DFT results

1. TaW5Mo2 (Pbam), neutral W vacancy (site 3 of 3), 32-atom cell: hybrid DFT (HSE06) near-Fermi-level density of states (DOS, window half-width ≈ 0.4 eV) 0.395 states/eV per atom
2. InBiS2 (indium bismuth sulfide) (C2/m, no. 12), (010) facet, film 9.3 angstroms in thickness: HISS calculated electronic band gap 0.45 eV
3. (110) Sn2Pb3S4Se surface (I4mm, no. 107), film 11.7 angstroms in thickness: hybrid DFT (HSE06) E_vac − E_VBM 4.14 eV
4. intermetallic Au4Ag4GaSn (C2, no. 5): PET-MAD-S 1.6 (machine-learned potential) modulus of rigidity (Hill average) 15.19 GPa, Young's modulus (Voigt–Reuss–Hill average) 43.14 GPa, highest Γ-point phonon frequency of the simulation cell 152.6 cm-1, energy of mixing ΔE_mix (reference states: Au2Ag2Ga and Au2Ag2Sn, both in space group C2/c) 5.181 meV atom⁻¹, polycrystalline Poisson's ratio ν (Hill average) 0.420, speed of sound (longitudinal, polycrystalline) 2.917 km s⁻¹
5. Fe5WSi4 (iron tungsten silicide) (P4/mmm, no. 123): MS-B86bl (remark: doubtful: it includes the strain energy of another functional's geometry) E_form -0.39 eV atom⁻¹
6. Co2Al2Si (cobalt aluminum silicide) (P-3m1, no. 164), substitutional Cd on the Al site, substitution level 1/12: DFT (r2SCAN) cell parameter a 3.871 Å, c lattice constant 4.959 Å, mean dopant–neighbour distance over the 11 closest atoms 2.702 Å, relative change in mean atomic volume 1.617 %
7. ZrVSe4 (zirconium vanadium selenide) (P21, no. 4), (100) facet, film 11.1 angstroms in thickness: HSEsol net magnetization 0.18 Bohr magnetons per atom
8. La3Rh4Ga2 (C2/m): PET-OMat-S (machine-learned potential) average volume per atom 21.5 Å^3/atom